DFT results

formula  symmetry  system  functional  calculated bandgap [eV]
tetragonal Ti3Ta2Al11  P4mm, No. 99  uniaxial [100] strain of +3.6%, laterally clamped  PBE  0.00